First-principles data

tantalum niobium tungsten oxide (TaNb2WO8) [Cmm2, no. 35] by r2SCAN -> average volume per atom 11.6 Å^3/atom
vanadium chromium selenide (VCrSe2) [C2/m, no. 12], biaxial ε_∥ = +2%, (001) plane by SevenNet-l3i5 (machine-learned potential) (remark: doubtful) -> average volume per atom 18.7 Å^3/atom
Rh2NiCu [Cm], +0.75% uniaxial strain along [100] by PET-OMat-S (machine-learned potential) -> average volume per atom 12.9 Å^3/atom
intermetallic AgCu2In [P4/mmm, no. 123] by PBE -> average volume per atom 15.9 Å^3/atom